Calculated properties

Within GGA-PBE, TiZr₂O₆ in P-3m1 is found to have a density ρ of 5.676 g/cc, an average distance from each atom to its closest neighbor of 2.129 Å, an a-axis lattice constant of 3.579 Å, a c-axis lattice parameter of 8.605 Å and an average of the 8 shortest interatomic distances from the Ti site of 2.125 Å. In₂AlAs₃ in P-3m1 was studied in GGA-PBEsol, where its density ρ equals 6.304 g/cc, its average distance from each atom to its closest neighbor equals 2.736 Å, its a-axis lattice constant equals 3.923 Å, its c-axis lattice parameter equals 19.02 Å and its average of the 6 shortest interatomic distances from the As site equals 2.767 Å. FeRu in Pm-3m was studied in GGA-PBEsol (remark: not the ground state), where its density ρ equals 10.53 g/cc, its average distance from each atom to its closest neighbor equals 2.524 Å, its a-axis lattice constant equals 2.914 Å and its average of the 8 shortest interatomic distances from the Ru site equals 2.524 Å. Sr₂PbNbO₆ in P4/mmm was studied in r²SCAN, where its density ρ equals 6.436 g/cc, its average distance from each atom to its closest neighbor equals 2.212 Å, its a-axis lattice constant equals 4.176 Å, its c-axis lattice parameter equals 8.453 Å and its average of the 6 shortest interatomic distances from the Pb site equals 2.161 Å. MgSnN₂ in R3m was studied in GGA-PBEsol, where its density ρ equals 5.048 g/cc, its average distance from each atom to its closest neighbor equals 2.047 Å, its a-axis lattice constant equals 3.405 Å, its c-axis lattice parameter equals 16.81 Å and its average distance from the Sn site to its first coordination shell equals 1.992 Å. CaSnO₃ in P4mm was studied in LDA, where its density ρ equals 5.319 g/cc, its average distance from each atom to its closest neighbor equals 2.076 Å, its a-axis lattice constant equals 3.969 Å, its c-axis lattice parameter equals 4.098 Å and its shortest interatomic distance involving Sn equals 1.977 Å. In the lab, CaSnO3 (perovskite type, Pnma) shows a density of 5.572 g/cm³ (X-ray cell volume). Within rev-vdW-DF2, MgCu₃O₄ in Amm2 is found to have a density ρ of 5.005 g/cc, an average distance from each atom to its closest neighbor of 1.947 Å, an a-axis lattice constant of 3.218 Å, a cell parameter along the b axis of 6.387 Å, a c-axis lattice parameter of 9.004 Å and an average of the 4 shortest interatomic distances from the Cu site of 1.959 Å. BiInH₆ in P4/mmm (P4/mmm ordering, 33% unlike pairs) was studied in GGA-PBEsol, where its density ρ equals 4.275 g/cc and its average distance from each atom to its closest neighbor equals 1.973 Å. Al₄Ga₃As₇ in R3m (R3m ordering, 29% unlike pairs) was studied in GGA-PBE, where its density ρ equals 4.224 g/cc, its average distance from each atom to its closest neighbor equals 2.483 Å, its a-axis lattice constant equals 4.059 Å and its c-axis lattice parameter equals 69.56 Å. Within rev-vdW-DF2, CrNi₃Tl₂Se₄ in P-4m2 is found to have a density ρ of 7.721 g/cc, an average distance from each atom to its closest neighbor of 2.567 Å, an a-axis lattice constant of 3.849 Å, a c-axis lattice parameter of 13.83 Å and an average of the 4 shortest interatomic distances from the Ni site of 2.390 Å. MgPbO₂ in P4/nmm was studied in GGA-PBE, where its density ρ equals 7.117 g/cc, its average distance from each atom to its closest neighbor equals 2.196 Å, its a-axis lattice constant equals 3.209 Å, its c-axis lattice parameter equals 11.94 Å and its average of the 4 shortest interatomic distances from the Pb site equals 2.383 Å. KRbMn2F6 in Fm-3m (+0.75% biaxial strain in the (001) plane) was studied in GGA-PBE, where its density ρ equals 3.668 g/cc, its average distance from each atom to its closest neighbor equals 2.317 Å, its minimum distance from F to its nearest neighbors equals 2.126 Å, its maximum distance from F to its first-shell neighbors equals 2.154 Å and its (001) out-of-plane strain equals -0.558 %. Mo2Al in Fm-3m was studied in LDA, where its density ρ equals 7.187 g/cc, its average distance from each atom to its closest neighbor equals 2.542 Å, its a-axis lattice constant equals 5.870 Å and its average of the 8 shortest interatomic distances from the Al site equals 2.542 Å. WRe in P3m1 (under an applied pressure of 16 GPa) was studied in GGA-PBE, where its density ρ equals 20.51 g/cc, its average distance from each atom to its closest neighbor equals 2.708 Å and its shortest interatomic distance involving W equals 2.744 Å. Within PBE+D3(BJ), CdSnO₂ in P4mm is found to have a density ρ of 6.484 g/cc, an average distance from each atom to its closest neighbor of 2.207 Å, a c-axis lattice parameter of 4.351 Å and an average of the 4 shortest interatomic distances from the Cd site of 2.231 Å. ordered PbGe₀.₅Sn₀.₅ in R3m was studied in GGA-PBEsol, where its density ρ equals 7.226 g/cc, its average distance from each atom to its closest neighbor equals 2.781 Å, its a-axis lattice constant equals 4.601 Å, its c-axis lattice parameter equals 22.78 Å and its average of the 4 shortest interatomic distances from the Pb site equals 2.829 Å.